Calculated properties

With DFT-LDA, we obtain for trigonal CuRhAl$_{3}$ in P3m1 (remark: doubtful: it includes the strain energy of another functional's geometry) an energy of mixing from Cu2Al3 and Rh2Al3 in the P-3m1 structure of -101.7 meV/atom.